Calculated properties

[PBEsol] Zr5MnSb2 (space group I4/mcm), (100) slab, 11.0 Å slab: D(E) averaged from about 0.2 eV below to about 0.2 eV above E_F = 0.950 states/eV per atom, DOS spin polarization near E_F = 2.56 %, largest on-site spin moment = 0.659 μ_B
[rev-vdW-DF2] V4CuAgGa2 (space group Pm) (remark: doubtful: it includes the strain energy of another functional's geometry): mixing energy relative to V2CuGa and V2AgGa in the P21/m structure = 10.39 meV atom⁻¹
[vdW-DF] La2Ag4InGa3 (space group P-4m2), Si_In center, 1 of 4 replaced (remark: doubtful: it includes the strain energy of another functional's geometry): energy of substitution = 0.17 eV
[PBEsol] Zn8SeTe7 (space group P3m1), neutral H_i center, 48-atom supercell, referenced to the pure elements: formation enthalpy = 1.80 eV
[r2SCAN] YSc2Te4 (space group C2/m), (001) slab, 12.8 Å slab: surface formation energy = 0.92 J m⁻²
[r2SCAN] SrCoTeO5 (space group C2/c): largest on-site spin moment = 2.514 μ_B
[PET-OMat-S (machine-learned potential)] RbSc5Se8 (space group C2/m): Debye temperature from elastic wave velocities = 256.1 K
[N12] ScCoCuIn (space group F-43m), (110) slab, 8.8 Å slab: magnetization M = 0.00 μB/atom
[r2SCAN] lithium hexafluorovanadate(III) (Li3VF6) (space group C2/c): largest on-site spin moment = 1.635 μ_B
[r2SCAN] perovskite lanthanum yttrium oxide, Ba_Y center, 1 of 8 replaced: net spin magnetization integrated over the cell = 1 μ_B, largest on-site spin moment = 0.470 μ_B
[HISS] LaRh2P2 (space group P4/nmm), (100) slab, 8.3 Å slab: D(E) averaged from about 0.2 eV below to about 0.2 eV above E_F = 0.218 states/eV per atom
[r2SCAN+SOC] AgIn8 (space group I4/mmm): formation energy = 0.02 eV per atom